Computed values

[PBEsol at r²SCAN's lattice] alpha-gallium nitride, pair made of Ga-site B and the Ga self-interstitial (B_Ga–Ga_i), charge state 0, Cs symmetry: bond length r(B–N) in the defect centre = 1.327 Å